At the r²SCAN level, Na4P2O7 (space group P212121) shows an energy separation between the two highest valence bands of 0.00 eV.
According to r²SCAN, ZnAu2F8 (space group P21/c) has an energy separation between the two highest valence bands of 0.00 eV.
At the r2SCAN+rVV10 level, Rb2Pb2Se2S (space group C2/m) shows an energy separation between the two highest valence bands of 0.66 eV.
At the r2SCAN+rVV10 level, Bi3O2Se3 (space group I4/mmm) shows an energy separation between the two highest valence bands of 0.15 eV.
According to r²SCAN, Na4BiIn3S8 (space group R-3m) has an energy separation between the two highest valence bands of 0.70 eV.
At the r2SCAN+rVV10 level, Rb3KTl2Cl6 (space group C2/m) shows an energy separation between the two highest valence bands of 0.00 eV.
According to r2SCAN+rVV10, C6H8AgBF4N4 (space group P-1) has an energy separation between the two highest valence bands of 0.23 eV.
At the r2SCAN+rVV10 level, N2O4 (space group P-1) shows an energy separation between the two highest valence bands of 1.19 eV.
At the r2SCAN+rVV10 level, Ba2Ag2SbP (space group P-6m2) shows an energy separation between the two highest valence bands of 0.00 eV.
According to r2SCAN+rVV10, PtSe2 (space group R-3m) has an energy separation between the two highest valence bands of 0.53 eV.
According to r²SCAN, VRuAs (space group F-43m) has an energy separation between the two highest valence bands of 0.00 eV.
At the r2SCAN+rVV10 level, C14H12ClNO2S (space group P-1) shows an energy separation between the two highest valence bands of 0.00 eV.